Formula & System & Method & Remark & Result \\
\hline
gaseous CH2FI & name: fluoroiodomethane & ωB97M-V//ωB97X-D3(BJ) & not checked against measurements; spin-contaminated; not a one-electron transition, so may not be a spectrum's first strong band & VDE of the anion (dissociated into weakly bound fragments) 3.16 eV \\
gaseous Bi(NMe2) & name: (dimethylamido)bismuth & ωB97M-V//ωB97X-D3(BJ) & not checked against measurements & negative-ion vertical detachment energy 1.13 eV \\
gaseous ZnEt2(thf) & name: diethyl(tetrahydrofuran)zinc & r2SCAN-D4//ωB97X-D3(BJ) & not checked against measurements; the ion is at best metastable & VDE of the anion (dissociated into weakly bound fragments) 0.42 eV \\
gaseous CHFClBr & name: bromochlorofluoromethane & ωB97M-V//ωB97X-D3(BJ) & not checked against measurements; spin-contaminated; not a one-electron transition, so may not be a spectrum's first strong band & VDE of the anion (dissociated into weakly bound fragments) 3.74 eV \\
gaseous CoEt(CO)3 & name: tricarbonyl(ethyl)cobalt & r2SCAN-D4//ωB97X-D3(BJ) & not checked against measurements & vertical electron detachment energy of the rearranged anion 2.49 eV \\
gaseous CrOBr2 & name: dibromooxochromium & CCSD(T)//ωB97X-D3(BJ) & not checked against measurements & negative-ion vertical detachment energy 3.33 eV \\
gaseous SiH2F2 & name: difluorosilane & B2GP-PLYP-D3(BJ)//ωB97X-D3(BJ) & not checked against measurements; the ion is at best metastable & negative-ion vertical detachment energy 1.50 eV \\
gaseous RuEt & name: ethylruthenium & CCSD(T)//ωB97X-D3(BJ) & not checked against measurements & negative-ion vertical detachment energy 0.81 eV \\